Calculated properties

compound & symmetry & case & method & remark & result & experimental value \\
\hline
1T-Gd2CCl2 & P-3m1 & - & LDA & - & largest local magnetic moment (spin contribution) 6.934 μB & - \\
Sn2Ge3Se5 & #71 & under biaxial strain of +3% in the (001) plane & PET-MAD-S 1.6 (machine-learned potential) & - & average volume per atom 25 Å³/atom & - \\
CoIr8 & #139 & - & GFN1-xTB (tight binding) & without LO-TO splitting & highest Γ-point phonon frequency 150 cm⁻¹ & - \\
HgPbCdMgSe4 & #82 & P = 1.5 GPa & vdW-DF2 & - & calculated E_g 0.8 eV & - \\
Pt5NiCr2 & #139 & - & PET-OMat-S (machine-learned potential) & - & elastic stiffness coefficient c44 127.0 GPa; ν_H 0.275; polycrystalline longitudinal sound velocity 4.451 km s⁻¹; polycrystalline shear wave velocity 2.478 km s⁻¹; Debye temperature (elastic) 338.0 K & - \\
Hf3SSeTe4 & #156 & under biaxial strain of +0.8% in the (0001) plane & r2SCAN+D3(BJ) & - & out-of-plane strain ε_⊥ for the (0001) orientation -0.405 % & - \\
Mn3Ge & #221 & +1.5% [001] uniaxial strain & WC & - & calculated E_g 0.0 eV & unstrained Mn3Ge (phase not stated): band gap = 0 eV (a metal, no gap) \\
PdCu3Ca2Ge2P2 & #5 & under biaxial strain of +2.4% in the (001) plane & r2SCAN & - & largest Cu–ligand distance in the first coordination shell 2.485 Å; out-of-plane strain ε_⊥ for the (001) orientation -2.101 % & - \\
GeSn2Zn3O6 & #99 & P = 1 GPa & rev-vdW-DF2 & - & calculated E_g 1.5 eV & - \\
NiFe3 & #65 & - & PBEsol+DMFT & - & largest long-lived d-shell local moment in the paramagnetic state 1.885 μB; instantaneous d-shell moment (maximum over sites) 2.393 μB & - \\
PtFeBaO6 & #163 & - & MACE-MPA-0 (machine-learned potential) & - & minimum optical phonon frequency ω_min at the Γ point (imaginary modes negative) 47.67 cm⁻¹ & - \\
CdZnAg4O8 & #216 & - & SevenNet-l3i5 (machine-learned potential) & - & average volume per atom 14 Å³/atom & - \\